First-principles data

a Si dangling bond bonded to two O atoms and one Si atom near the interface between SiO2 and Si(111) (1.4 Å into the amorphous SiO2 from interface 1, total charge 0, reaction: Si• + NH3 → Si-NH2 + H) was studied in HISS (remark: one path at one site in one model; the released atom ends up bonded, not free; an end point may not be fully relaxed; more than one step, with one saddle converged; not checked against measurements), where its energy of the transition state relative to the neutral dangling bond alone and NH3 in the gas equals 0.37 eV. trivalent Si center back-bonded to two Si atoms and one O atom near the Si(001)/HfO2 interface (0.6 Å into the Si from interface 2, the lower (001) face of Si against HfO2, total charge 0, reaction: Si• + NH3 → Si-NH2 + H) was studied in r2SCAN+rVV10 (remark: one path at one site in one model; the bonds that change differ from those named; the released atom ends up bonded, not free; not checked against measurements), where its energy of the transition state relative to the neutral dangling bond alone and NH3 in the gas equals -0.07 eV and its energy of the final state relative to the neutral dangling bond alone and NH3 in the gas equals -0.61 eV. Within HISS, a Si dangling bond (backed by two Si and one O) near the interface of HfO2/SiO2 on Si(001) (0.6 Å into the Si from interface 1, the upper (001) face of Si against SiO2, total charge 0, reaction: Si• + NH3 → Si-NH2 + H) (remark: one path at one site in one model; the bonds that change differ from those named; the released atom ends up bonded, not free; may include a change elsewhere in the stack; not checked against measurements) is found to have an energy of the transition state relative to the neutral dangling bond alone and NH3 in the gas of 0.76 eV. a Si dangling bond (backed by three O) near the interface of SiO2 on the polar faces of 4H-SiC (4.6 Å into the amorphous SiO2 from interface 1, the Si face, (0001), of 4H-SiC against SiO2, total charge 0, reaction: Si• + NH3 → Si-NH2 + H) was studied in LC-ωPBE (remark: one path at one site in one model; the bonds that change differ from those named; not checked against measurements), where its energy of the transition state relative to the neutral dangling bond alone and NH3 in the gas equals 0.80 eV and its energy of the final state relative to the neutral dangling bond alone and NH3 in the gas equals 0.00 eV. Within LC-ωPBE, a Si dangling bond (backed by two Si and one O) near the interface of Al2O3 on Si(001) (0.6 Å into the Si from interface 1, the upper (001) face of Si against Al2O3, total charge 0, reaction: Si• + NH3 → Si-NH2 + H) (remark: one path at one site in one model; the bonds that change differ from those named; the released atom ends up bonded, not free; not checked against measurements) is found to have an energy of the transition state relative to the neutral dangling bond alone and NH3 in the gas of 0.90 eV and an energy of the final state relative to the neutral dangling bond alone and NH3 in the gas of 0.42 eV.